Simulation summary

A free-standing 0.55 nm diameter [110] nanowire of Mo2N [I41/amd] (12 atoms per repeat, as Mo8N4, 300 K, current along the wire) was studied in RPBE on rescaled r2SCAN geometries (remark: not checked against measurements; partly reconstructed from the ideal cut; functionals differ widely on its moments; its moments gain little, and may vanish with more k-points; gapped, so only thermal carriers conduct and the value is very unsure), where its ballistic conductance equals 0.256 G₀, its conductance per unit cross-section in the ballistic limit equals 0.0820 ×10¹⁵ S/m², its bulk-normalized ballistic conductance per area equals 0.0908 and its conductivity relative to bulk at the same constant relaxation time equals 0.0211.
A free-standing [2-1-10] NW (diameter 0.87 nm) of Co [P63/mmc] (temperature 300 K, axial current flow, 14 atoms in the 1D unit cell) was studied in r2SCAN on rescaled PBEsol geometries (remark: not checked against measurements), where its ballistic conductance at E − E_F = -0.2 eV equals 9.82 G₀, its ballistic conductance at E − E_F = -0.1 eV equals 10.4 G₀, its ballistic conductance at E − E_F = +0.1 eV equals 10.4 G₀ and its ballistic conductance at E − E_F = +0.2 eV equals 10.4 G₀.
A free-standing 0.45 nm diameter [001] nanowire of Ru2Si [Pnma] (9 atoms per repeat, as Ru6Si3, 300 K, current along the wire) was studied in RPBE on rescaled r2SCAN geometries (remark: not checked against measurements; partly reconstructed from the ideal cut), where its ballistic conductance equals 1.06 G₀, its conductance per unit cross-section in the ballistic limit equals 0.508 ×10¹⁵ S/m², its bulk-normalized ballistic conductance per area equals 0.953, its conductivity relative to bulk at the same constant relaxation time equals 0.961 and its relative contribution of the majority spin channel to the total ballistic conductance equals 54 %.